DFT results

Within r²SCAN+rVV10, SrGdAgSe$_2$S in No. 63 is found to have an Ag 4d orbital occupancy per atom of 9.7, a VBM-referenced center of mass of the occupied Ag 4d partial DOS of -3.99 eV, a Gd 5d orbital occupancy per atom of 1.9, a Gd 4f orbital occupancy per atom of 7.1, a VBM-referenced center of mass of the occupied Gd 4f partial DOS of -4.74 eV and a Se 4p orbital occupancy per atom of 4.9.
Within r²SCAN+rVV10, Rb$_4$YAc$_3$Se$_8$ in No. 166 is found to have a principal EFG component V$_{zz}$ at the Y site of 1.20 ×10²¹ V/m², a quadrupole asymmetry parameter for yttrium of 0.00, a principal EFG component V$_{zz}$ at the Ac site of 12.8 ×10²¹ V/m² and a quadrupole asymmetry parameter for actinium of 0.36.
Within r2SCAN meta-GGA, Mg$_4$Ag$_2$Zn in No. 166 is found to have an Ag 4d projected DOS at the Fermi level (states/eV per Ag atom) of 0.020 and a Zn 3d projected DOS at the Fermi level (states/eV per Zn atom) of 0.004.
Within r²SCAN + spin-orbit coupling, ordered Sr$_{0.75}$Ca$_{0.25}$I$_2$ in No. 166 is found to have a spin-orbit-induced spin splitting in the valence band of 0.00 meV, a VB spin-splitting coefficient α of 0.00 eV Å, an energy separation of the spin-split conduction bands of 0.00 meV and a coefficient α of the linear-in-k spin splitting in the conduction band of 0.00 eV Å.
Within r2SCAN meta-GGA, La$_8$CoIr$_2$ in No. 12 is found to have an Ir 5d orbital occupancy per atom of 7.9 and a mean energy of the filled iridium 5d states measured from the Fermi level of -2.94 eV.
C$_{13}$H$_{15}$NO$_4$ in No. 2 was studied in r²SCAN+rVV10, where its formation energy per atom equals -0.23 eV per atom.
Within r2SCAN meta-GGA, Ba$_2$Ir$_3$AuSn$_4$ in No. 115 is found to have a density of states at the Fermi energy including spin-orbit interaction of 0.69 per eV per atom.
ErFeC$_2$ in No. 38 was studied in r2SCAN meta-GGA, where its electronic density of states at the Fermi level N(E$_F$) equals 0.40 per eV per atom.
TcO2F in Imma was studied in r2SCAN meta-GGA, where its Tc–O nearest-neighbor distance equals 1.81 Å and its Tc–F nearest-neighbor distance equals 2.06 Å.
Within r2SCAN meta-GGA, Pd6ZnIn3 in P21/m is found to have a calculated E$_g$ of 0.00 eV.
Rb$_4$TlO$_3$ in No. 9 was studied in r²SCAN+rVV10, where its energy above the ground-state hull equals 84 meV/atom, its cohesive energy per atom equals 2.90 eV per atom, its crystal density equals 4.94 g/cm³ and its ΔH$_f$ (incl. SOC) equals -1.122 eV per atom.
Sc$_5$Mg$_2$RhPt$_2$ in No. 127 was studied in r2SCAN meta-GGA, where its interband part of Im ε(ω) at a photon energy of 0.5 eV equals 91, its interband part of Im ε(ω) at a photon energy of 0.75 eV equals 54, its interband part of Im ε(ω) at a photon energy of 1 eV equals 32, its interband part of Im ε(ω) at a photon energy of 1.25 eV equals 25, its interband part of Im ε(ω) at a photon energy of 1.5 eV equals 23 and its interband part of Im ε(ω) at a photon energy of 2 eV equals 18.
Within r2SCAN meta-GGA, Sc2ZrPt9 in P4/mmm is found to have a real permittivity ε′ at 633 nm of 21 and an imaginary dielectric function ε$_2$(633 nm) of 35.
Within r²SCAN+U, CaMnF$_4$ in No. 125 is found to have a mean atoms-in-molecules (AIM) charge on Ca of 1.70 e, a mean atoms-in-molecules (AIM) charge on Mn of 1.65 e and a mean atoms-in-molecules (AIM) charge on F of -0.84 e.
Na3Hg2F8 in C2/m was studied in r2SCAN meta-GGA, where its Hg–F nearest-neighbor distance equals 2.14 Å and its Na–F nearest-neighbor distance equals 2.21 Å.
Within r2SCAN meta-GGA, La$_3$Pd$_4$In$_2$ in No. 12 (remark: metallic, and in good metals electrons carry most of the heat) is found to have a B/G ratio of 3.41, a longitudinal acoustic velocity of 3.61 km/s, a transverse wave speed c$_T$ of 1.66 km/s, a mean sound velocity v$_m$ of 1.87 km/s, a T$_{Debye}$ of 193 K and a κ$_L$,min of 0.46 W/m-K.
Sr2SnGe in Amm2 was studied in r2SCAN meta-GGA, where its average imaginary part of the interband relative permittivity (800–2500 nm) equals 6.5.
Within r2SCAN meta-GGA, BaSr2 in I4/mmm is found to have an atomic volume of 60.1 Å³/atom.
BaCdPH in R-3m was studied in r2SCAN meta-GGA, where its formation energy per atom equals -0.76 eV per atom.
Within r²SCAN+rVV10, Tm2Te3 in Fddd is found to have a m$_e$* (DOS) of 0.84 m_e, an electron effective density of states (Nc) at room temperature of 1.9e+19 cm^-3, a gap to the next-higher conduction band of 0.00 eV, an effective mass of holes of 0.46 m_e, a DOS effective mass m*$_{DOS}$ (holes) of 0.87 m_e and a valence band effective density of states N$_v$ at room temperature of 2.1e+19 cm^-3.
ZrTi$_2$ in No. 63 was studied in r2SCAN meta-GGA, where its absorption cross section per unit volume of a small sphere in water from 400 to 700 nm equals 12 μm²/μm³ and its absorption cross section per unit volume of a small sphere in water from 700 to 1350 nm equals 3.9 μm²/μm³.
Nb$_2$Ru$_3$In$_2$ in No. 166 was studied in r2SCAN meta-GGA, where its Drude plasma energy ħΩ_p equals 3.57 eV, its rms electron group velocity at E$_F$ equals 4.61 ×10⁵ m/s, its figure of merit ρ$_{0λ}$ equals 19.3 ×10⁻¹⁶ Ω m², its ħω_p,min equals 3.46 eV, its plasma frequency along the direction where it is highest equals 3.78 eV and its resistivity–mean free path product along the best axis equals 17.3 ×10⁻¹⁶ Ω m².
Within r2SCAN meta-GGA, MgGa3 in I4/mmm is found to have a bare conduction-electron plasma energy E$_p$ of 9.73 eV, a lowest bulk plasmon energy of 13.63 eV, a Q$_{LSP}$ (−ε′/ε″) at 633 nm of 1.7, a solar absorptance α$_s$ (opaque) of 13 %, a daylight transmission at 10 nm thickness of 8 % and a width of the energy range where the principal components of Re ε differ in sign of 0.00 eV.
Sr$_2$CuCl$_6$ in No. 14 was studied in r²SCAN+rVV10, where its b-axis hole mass m$_h$,b equals 8.0 m_e, its hole effective mass m$_h$* at 11° from [100] equals 11 m_e and its effective mass of holes at 11° to the ab-plane normal equals 23 m_e.